Calculated properties

With r2SCAN meta-GGA, we obtain for MgNi2Al intermetallic in P4/mmm a volume of 12.7 Å³ per atom.

With SevenNet-l3i5+D3(BJ) (machine-learned potential), we obtain for AlO6SbZn2 in R3 a volume of 10.2 Å³ per atom.

With r²SCAN+rVV10, we obtain for the cobalt rhenium oxide CoRe2O8 in P-3m1 a volume of 15.0 Å³ per atom.

Calculations on AuAg4Sn intermetallic in Pm with MACE-MPA-0 (machine-learned potential) yield a volume of 19.2 Å³ per atom.